| formula | space group | system | method | remark | result |
|---|---|---|---|---|---|
| non-crystalline In–Ga–Zn oxide with [In]:[Ga]:[Zn] = 2:1:2 | - | O atom (bonded to 2 In, 1 Ga and 1 Zn; 3.92 Å from the defect) at interstitial H (charge -1; as a hydroxyl; nearest metals Zn at 2.3 Å, In at 2.5 Å, Zn at 2.5 Å, In at 2.6 Å and Ga at 2.7 Å) | HSE06 on r²SCAN geometries | such values missed their lab check; a learned potential made the glass; it may ionize in a larger cell; metals trap two of the electrons, and in HSE06 such forms are almost never as stable as charge +1; includes a lasting rearrangement of the glass | electric quadrupole coupling constant C_Q of the O-17 nucleus -1.56 MHz |
| dehydrated amorphous SiO2 with 1.4 free OH groups per nm² and strained, exposed Si atoms | - | reaction GeCl4 → GeCl3* + Cl*, 1.45 nm² cell, gas at 10 Pa | transition-state theory on ωB97M-V//r²SCAN+rVV10 | r2SCAN+rVV10 missed its lab check on sticking probabilities; one patch of a glass that a learned potential made; the product can fall back, so it assumes a further step that takes 1 s; the slab has a lower form; with estimated vibrations | log10 of net reaction events per site per second at 150 °C, disregarding competing reactions -1.7; log10 of net reaction events per site per second at 250 °C, disregarding competing reactions -3.8; log10 of net reaction events per site per second at 350 °C, disregarding competing reactions -5.2; log10 of net reaction events per site per second at 450 °C, disregarding competing reactions -6.2 |
| gas-phase reaction Cr(vtms)(CO)5 → Cr(vtms)(CO)4 + CO | - | vtms: vinyltrimethylsilane | ωB97M(2)//PBE0-D3(BJ) | this method missed its lab check | bond-breaking enthalpy at 298 K 130.6 kJ/mol |
| an isolated pair of neutral V atoms | - | lowest electronic state found, head-on collision, by centre-of-mass energy | scalar-relativistic MP2 | not checked against measurements; far from CCSD(T), as second order isn't enough | minimum interatomic separation R_min in a collision at 1 eV 1.271 Å; minimum interatomic separation R_min in a collision at 3 eV 1.244 Å; minimum interatomic separation R_min in a collision at 10 eV 1.174 Å; minimum interatomic separation R_min in a collision at 30 eV 1.061 Å |
| an O vacancy near the interface of monoclinic HfO2(001) on amorphous SiO2 | - | 0.6 Å into the amorphous SiO2 from interface 2, at a site bonded to 1 Hf + 1 Si | DFT-HSE06 | one site in one model; a metastable level; this method missed its lab check | CTL (+1/0) relative to the m-HfO2 VBM 3.10 eV; (+1/0) charge transition level below the CBM of monoclinic HfO2 2.58 eV; +1/0 trap level above the valence band edge of amorphous SiO2 3.71 eV; trap level (+1/0) below EC of a-SiO2 3.76 eV |
| Ru at the coincidence interface between Cu(111) and bcc Ta(110) | - | one solute atom per 0.78 nm², matched at 14:10 surface cells, rotated by 10.2°, Ta strained by 3.1% and -2.7% | DFT-r2SCAN | not checked against measurements; an idealized interface, with no sites tried inside the Ta; the conductor would break within itself first | ΔE_seg^s, bulk Cu substitutional site → Cu fracture surface (negative if segregation is favored) 0.13 eV |
| L12 Al3Sc | Pm-3m | Cu on Sc's site | DFT-PBEsol | not checked against measurements | relaxation volume -3.3 Å3; minimum dE_f/dε over defect orientations for biaxial tensile strain in the (001) plane 24 meV/%; maximum dE_f/dε over defect orientations for biaxial tensile strain in the (001) plane 42 meV/%; strain derivative of the defect formation energy for uniaxial stress along [100] (tensile strain positive), minimum over defect orientations 3 meV/%; strain derivative of the defect formation energy for uniaxial stress along [100] (tensile strain positive), maximum over defect orientations 17 meV/% |
| TaCl5* → TaCl4* + Cl* on the Al-terminated Al3Ta(110) surface | - | - | r²SCAN+rVV10//rev-vdW-DF2 | this method puts whole depositions too far uphill; the program warned about an electronic state | reaction energy E_rxn, non-interacting separate adsorbates -0.86 eV |
| α-Al2O3 | R-3c | complex formed by Cl on the O site and an O vacancy (ClO–VO), charge 0, spin 1/2, about C1 symmetry | PBEsol on HSE06 geometries | - | net unpaired spin on all aluminum atoms combined 0.68 electrons; net unpaired spin on all chlorine atoms combined 0.02 electrons; net unpaired spin on all oxygen atoms combined 0.29 electrons |
| beta-NbPt3 | - | r2SCAN structure, axes a < b < c | r²SCAN with spin–orbit coupling + Boltzmann transport with a constant mean free path | the same calculation in r2SCAN missed its lab check; the mean Hall coefficient's sign depends on the scattering that is assumed; so anisotropic that a polycrystal's value can lie far from the mean | apparent carrier concentration from the magnitude of the mean Hall coefficient at 295 K 1.37 ×10²² cm⁻³; μH/λ at 295 K (mean free path λ in nm) 1.68 cm²/(V s) |
| 4H-SiC(0001), with one H on each top Si atom, after adsorbing 12.2 O per nm² | - | reaction H2O(g) → O(surface) + H2(g), 0.98 nm² cell | HSE06//r²SCAN+rVV10 | r2SCAN+rVV10 missed its lab check on metals; a rebuilt layer, which a real surface needn't reach; on the hexagonally stacked one of this polytype's two terraces | mean energy change of the reaction on going from zero to this coverage -1.66 eV |
| OH-terminated amorphous HfO2 (6.7 OH nm⁻²) | - | surface Hf atom (bonded to 6 O, and to O of the adsorbate; 3.2 Å below the adsorbate-free surface's top heavy atom) beside reacted HCOOH (split into CHO2 (on Hf) and H (on O)), coverage 0.84 per nm² | HSE06 ΔSCF on r²SCAN+rVV10 geometries | its lab check passed, but had no case like this; one small patch, and a learned potential made the glass; other products may be lower; less sure for a transition metal in a compound | binding energy offset of the hafnium 4f7/2 photoemission peak from the substrate's own peak 0.21 eV |